First-principles data

vacant O site near the amorphous SiO2/monolayer MoS2 interface, 2.5 Å into the amorphous SiO2 from interface 1, total charge 0, reaction: Si-Si + NH3 → Si-NH2 + H-Si by r²SCAN+rVV10 (remark: one path at one site in one model; not checked against measurements) -> IS energy referenced to the separated reactants, neutral site and gas-phase NH3 -1.01 eV, transition-state energy relative to the isolated neutral site and gas-phase NH3 0.33 eV, E_FS − E(site⁰) − E(NH3, gas) -2.40 eV
amorphous In-Ga-Zn oxide (In:Ga:Zn = 3:2:1), O vacancy holding one H (charge 0; as H on metal; the missing O was bonded to 2 In, 1 Ga and 1 Zn; nearest metals Zn at 1.9 Å, Ga at 2.0 Å, In at 2.5 Å, In at 3.0 Å and In at 3.6 Å) by r2SCAN (remark: not checked against measurements; a learned potential made the glass; it may ionize in a larger cell; this form is never the stable one in HSE06) -> In, Ga and H hyperfine-induced ESR width (SD of the full spectrum about its centre) 130.2 mT, root-mean-square width of the entire electron spin resonance spectrum arising from indium, gallium and hydrogen hyperfine interactions (neglecting the nucleus that broadens it most) 81.7 mT, spin delocalization (participation ratio, fraction of the ~170-atom cell) 0.034
HfZrO4 (Pc), C on O's site, on the O site with 2 Hf + 2 Zr neighbours at a mean 2.19 Å, net spin 1 μB at charge -1 and 0 μB at charge -2 by r2SCAN (remark: one charge is never the lowest (negative U); the host also self-traps holes; from an extrapolated curve; such barriers missed their lab check, and real ones can be far lower) -> classical hole capture barrier at charge -2 from the configuration coordinate diagram 0.49 eV
dissociation of adsorbed SiCl2 into adsorbed SiCl and Cl on the O-covered, Si-terminated Mo3Si(110) surface (11.8 O nm⁻²), 1.35 nm² of surface per periodic cell by harmonic transition-state theory on r²SCAN+rVV10//rev-vdW-DF2 (remark: the same calculation in rev-vdW-DF2 missed its lab check on clean surfaces' barriers; the layer has a lower arrangement that the search missed; the saddle has no imaginary mode on a rigid slab; the surface itself rearranges; the layer rearranges into a higher form than its reference, and a lower one may exist; any barrier to entering the layer is left out) -> decadic logarithm of the reactive sticking coefficient at 300 °C in the absence of blocking by the layer 0.0
cubic ordered AlSb0.125As0.875 (F-43m), bismuth on the antimony site (Bi_Sb), ordered phase of the alloy by r2SCAN -> Q_Bader(Bi), q = 0 -1.84 e
non-crystalline InGaZnO4 formed by cooling at 270 kelvin per picosecond, O atom (neighbours In at 2.03 Å (which has 5 O), In at 2.07 Å (5 O), In at 2.10 Å (6 O); 2.58 Å from the defect) at an O vacancy with one H 4.6 Å away (charge +1; as H on metal; the missing O was bonded to 1 In and 3 Zn; the metals nearest to the vacant site are Zn at 1.9 Å, Zn at 2.3 Å, In at 2.6 Å, Zn at 2.9 Å and Ga at 3.2 Å) by LAK on r²SCAN geometries (remark: such values missed their lab check; a learned potential made the glass; includes a lasting rearrangement of the glass) -> electric quadrupole coupling constant C_Q of the O-17 nucleus 4.75 MHz, EFG asymmetry parameter η 0.32
(101)-oriented alpha-cristobalite SiO2 with a silanol number of 4.9 OH/nm2 (all single silanols), reaction Zr-O-H* + InMe3 → Zr-O-InMe2* + CH4 (next cycle's ligand exchange; following O-H* + ZrCl4 → O-ZrCl3* + HCl and then O-ZrCl3* + H2O → O-ZrCl2(OH)* + HCl and then O-ZrCl2(OH)* + H2O → O-ZrCl(OH)2* + HCl and then O-ZrCl(OH)2* + H2O → O-Zr(OH)3* + HCl; the grafted Zr is bonded to one O and one OH of the surface), calculated in a cell of 1.63 square nanometers by rev-vdW-DF2//r²SCAN+rVV10 (remark: r2SCAN+rVV10 missed its lab check on barriers; other bonds change too) -> E_a,rev (from adsorbed products) 1.48 eV
Mo(NH3)P(PF3)3/β-Mo2N(001) (mixed Mo/N termination) by rev-vdW-DF2 (remark: some starts fell apart, so it may be short-lived) -> Mo–N bond length in the adsorbate 2.38 Å